First-principles data

LDA predicts that a neutral O vacancy in Ba2IrO4 [P4/mmm] (28-atom cell, from the pure elements) (remark: not the ground state; doubtful: it includes the strain energy of another functional's geometry) has a formation energy of 4.04 eV.
HSE06 predicts that a thin film exposing the (001) face of ZnWO$_{4}$ (t$_{film}$ ≈ 8 Å, surface ∥ parent {101}_tet, S replacing the outermost O) has an E$_{vac}$ − E$_{VBM}$ of 7.31 eV.
HSE06 gives KMgSbBr4Cl2 [C2] an enthalpy of formation of -1.39 eV per atom.
r2SCAN gives FeCu$_{4}$S$_{4}$ [I$\bar{4}$2m, no. 121] a DOS near E$_{F}$ (about ±0.4 eV) of 0.353 states/eV per atom, a spin polarisation near the Fermi level of 61.97 % and a largest single-site spin moment (m$_{max}$) of 3.273 μ_B.
r2SCAN+rVV10 predicts that Zn substituting for Pt in Hf2V3Pt [R-3m] (1 in 4) has a DOS near E$_{F}$ (about ±0.4 eV) of 0.857 states/eV per atom.
PBEsol gives a (001)-oriented surface of WPt$_{2}$ [Cmcm, no. 63] (9.0 Å thick film) a DOS near E$_{F}$ (about ±0.2 eV) of 0.770 states/eV per atom.
HISS+SOC gives the (100) surface of YAgS2 [C2/m] (13.0 Å film) a theoretical band gap of 3.52 eV.
HSE06 gives a (100)-oriented surface of Zr$_{4}$PtGa [I422, no. 97] (6.7 Å thick film) a theoretical band gap of 0.00 eV.
HSE06 predicts that tellurium incorporated on the iodine sublattice (Te$_{I}$) (1-fold site) in RbC$_{2}$N$_{2}$I$_{3}$ [Pmmn, no. 59] (on 1 of 12 sublattice sites) has an energy of substitution of 0.99 eV.
v2-sregTM gives a (100)-oriented surface of Pd$_{2}$AuIn$_{2}$ [P4/mbm, no. 127] (7.4 Å thick film) an E$_{vac}$ − E$_{F}$ of 4.46 eV.
HISS gives the (100) surface of Pt5Al [C2/m] (22.9 Å film) a DOS near E$_{F}$ (about ±0.2 eV) of 0.517 states/eV per atom.
HISS gives a thin film exposing the (001) face of Y$_{6}$Ru$_{5}$Ag (approximately 7 Å thick, {110} in cubic notation, with iron replacing the outermost ruthenium) an E$_{vac}$ − E$_{F}$ of 3.47 eV.
PBEsol predicts that a neutral Sb vacancy (next to 1 B) in In4BSb5 [Cm] (30-atom cell) has a DOS near E$_{F}$ (about ±0.4 eV) of 0.211 states/eV per atom.
HSE06 predicts that a (110)-oriented surface of HgZnO$_{2}$ [I$\bar{4}$2d, no. 122] (7.0 Å thick film) has a theoretical min. direct gap of 2.727 eV.
MACE-MPA-0 (machine-learned potential) predicts that Ni$_{4}$Zn [I4/m, no. 87] has a volume of 11.3 Å³ per atom.
HISS predicts that a neutral As-on-Sb antisite in Sc2AsSb [P63/mmc] (32-atom cell) (remark: doubtful) has a DOS near E$_{F}$ (about ±0.4 eV) of 0.097 states/eV per atom.
MS-B86bl gives Hf$_{2}$Ti$_{2}$P$_{5}$ [C2/m, no. 12] a 589 nm reflectivity of 46.34 %, a n(589 nm) of 3.243, an optical extinction coefficient at a wavelength of 589 nm of 2.484, a n(193 nm) of 1.630 and an optical extinction coefficient at a wavelength of 193 nm of 2.179.
optB88-vdW predicts that a (11$\bar{2}$0)-oriented surface of ilmenite-type ZnSiO$_{3}$ [R$\bar{3}$, no. 148] (7.1 Å thick film) has an E$_{vac}$ − E$_{VBM}$ of 7.03 eV.
HSE12s gives a thin film exposing the (100) face of SrRhZn (approximately 9 Å thick, indexed in the ordered unit cell, with Ru on the outermost Rh sites) (remark: doubtful) an E$_{vac}$ − E$_{F}$ of 2.23 eV.
PBEsol predicts that phosphorus incorporated on the oxygen sublattice (P$_{O}$) (site 1 of 2) in MgAl$_{2}$TiO$_{6}$ [R3, no. 146] (on 1 of 24 sublattice sites) has an energy of substitution of 8.56 eV.
SG4 gives Ba3Mg3Au6ZnCd2 [C2] a DOS near E$_{F}$ (about ±0.4 eV) of 0.481 states/eV per atom.
HSE06 gives a (100)-oriented surface of BaPtGa [P4/nmm, no. 129] (9.3 Å thick film) (remark: doubtful: it includes the strain energy of another functional's geometry) a surface energy σ of 0.62 J m⁻².
optB88-vdW gives a neutral vacancy on the lanthanum sublattice (V$_{La}$) in La$_{2}$Pd$_{4}$NiSb$_{3}$ [P$\bar{4}$m2, no. 115] (30-atom host supercell) a DOS near E$_{F}$ (about ±0.4 eV) of 0.806 states/eV per atom.
PBEsol predicts that Ir2AuZn3 [P4/mmm] has a DOS near E$_{F}$ (about ±0.4 eV) of 0.367 states/eV per atom.